Computed values

* Cu<sub>9</sub>Al<sub>2</sub>Ge [No. 123], neutral O interstitial (O<sub>i</sub>), 48-atom cell, μ<sub>i</sub> = μ<sub>i</sub>(pure element): OFR2 (remark: doubtful: it includes the strain energy of another functional's geometry) E<sub>form</sub> -0.88 eV
* W<sub>2</sub>Ru<sub>3</sub>Co<sub>3</sub> [No. 187], neutral missing W atom (v<sub>W</sub>) (site 1 of 2), 24-atom cell, μ<sub>i</sub> = μ<sub>i</sub>(pure element): HSE06 (remark: doubtful: it includes the strain energy of another functional's geometry) E<sub>form</sub> -2.92 eV